Computed values

As3Ga2In (space group Imm2, No. 44) | SevenNet-0 (machine-learned potential) | atomic volume 26 Å^3/atom
FeHf2NbO8 (space group Cmm2) | PBEsol | atomic volume 12 Å^3/atom
Li2SrSiO4 (space group P3121), at 5 GPa | PET-OMat-S (machine-learned potential) | atomic volume 11 Å^3/atom
Ru3Si3VZr2 (space group Amm2, No. 38), ε_biax = +2% in the (001) plane | PBEsol | atomic volume 15 Å^3/atom